| crystal | theory | result |
|---|---|---|
| W(110) on Nb2C(0001) (anti-CdI2 structure) | r²SCAN+rVV10 | W_sep 5.67 J/m^2; min(W_sep, 2γ_metal) 5.67 J/m^2; angle of contact 63.3 degrees; metal–substrate distance 2.41 Å |
| HfS₂(0001) grown on InGaP₂(100) [zincblende (110)] | r²SCAN+rVV10 | W_sep 0.247 J/m^2; minimum atom–atom distance between film and substrate 3.14 Å; potential step due to the interface dipole 0.119 eV |
| SiC(110) (F-43m) grown on ScN(100) | r²SCAN+rVV10 | W_sep 1.24 J/m^2; minimum atom–atom distance between film and substrate 1.92 Å; potential step due to the interface dipole 1.72 eV |
| TiO₂(101) (I4₁/amd) grown on AlInAs₂(100) [zincblende (110)] | r²SCAN+rVV10 | W_sep 0.517 J/m^2; minimum atom–atom distance between film and substrate 1.78 Å; potential step due to the interface dipole 0.428 eV |